Computed values

1. Chevrel-phase Mo3Te4: DFT-PBEsol lattice constant a 10.11 Å, unit-cell edge length c 11.74 Å, volumetric mass density 7.661 g/cm³, mean nearest-neighbour distance 2.695 Å [observed: a = 10.2, c = 11.65 Å]
2. GaZnRuIr (space group F-43m, no. 216): PET-OMat-S (machine-learned potential) lowest q = 0 optical phonon frequency ν_opt (minus sign if imaginary) 113.5 cm-1
3. Zn2Hg4MgS7 (space group Imm2, no. 44): DFT-r2SCAN ΔEf -0.61 eV/atom
4. PdCo4 (space group I4/mmm, no. 139): PET-OMat-S (machine-learned potential) ΔEf 0.04 eV/atom
5. MgHg3S4 (space group R3m), +2% uniaxial strain along [1-100], other dimensions held: MACE-MPA-0 (machine-learned potential) energy difference ΔE with respect to the unstrained lattice 2.526 meV atom⁻¹, σ (uniaxial, tension positive) 1.536 GPa
6. Li2UBa2S5 (space group C2/m, no. 12): DFT-HSE06 calculated Eg 1.72 eV
7. rock-salt nickel oxide, biaxial ε∥ = +1.6%, (001) plane: revTPSS (remark: not the ground state) magnetization M 0.99 Bohr magnetons per atom
8. Ga2CuPdCa (space group I-4m2, no. 119), at 5 gigapascals: DFT-r2SCAN N(E) within ~0.2 eV of EF 0.480 states/eV per atom